Computed values

Calculations on Mg3ZnS3Te in R3m with DFT-HSE06 (remark: without LO-TO splitting) yield a top zone-centre optical mode of 332 1/cm. Calculations on Y3As2Bi in P-3m1 with MACE-MPA-0 (machine-learned potential) (remark: without LO-TO splitting) yield a top zone-centre optical mode of 184 1/cm. With PET-MAD-S 1.6 (machine-learned potential), we obtain for InGeI2Br in Cm an enthalpy of formation of -0.59 eV atom⁻¹. Calculations on ordered Si0.5Ge0.125Sn0.375 in Cm (-1% [100] uniaxial strain) with DFT-HSE06 yield a calculated energy gap of 0.33 eV.